HSE06 on r²SCAN+rVV10 geometries run on unsupported 6-cation-layer (010) slab cleaved from ferroelectric o-Hf₀.₅Zr₀.₅O₂ (Pca21), P ∥ c, alternating Hf/Zr planes, 2 H₂O(ads)/27 Å² on each face (remark: this method missed its lab check; sensitive to the arrangement of H; the k-mesh can miss a band edge) finished: depth of the bulk valence band maximum below the average of the two surface vacuum levels = 7.80 eV
HSE06 on r²SCAN+rVV10 geometries run on unsupported 8-cation-layer (001) slab cleaved from ferroelectric o-ZrO₂ (Pca21), polar direction [001], H₂O taken up on top and bottom (2 each per 27 Å² cell), faces identified by the polarization of the freshly cut slab (remark: not checked against measurements; the film left that phase as it relaxed, and what it became depends on the search; sensitive to the arrangement of H; the k-mesh can miss a band edge) finished: ionization energy I at the face with positive polarization charge = 5.87 eV, ionization energy of the negative polar surface = 6.55 eV, electron affinity (positive polarization face) = 0.65 eV, EA (negative polar face) = 1.33 eV, calculated bandgap (counting any surface states) = 5.22 eV
one-shot HSE06 on r²SCAN+rVV10 orbitals and geometries run on a free-standing (101) film of 2 cation layers cut from polar orthorhombic (Pmn21) HfO2, indexed on a 3.4 × 5.1 × 3.8 Å cell, bare, faces named by its polarization as cut (remark: not checked against measurements; the film left that phase as it relaxed, and what it became depends on the search; the k-mesh can miss a band edge) finished: ionization energy I at the face with positive polarization charge = 8.37 eV, ionization energy of the negative polar surface = 8.37 eV, electron affinity (positive polarization face) = 2.34 eV, EA (negative polar face) = 2.34 eV, calculated bandgap (counting any surface states) = 6.03 eV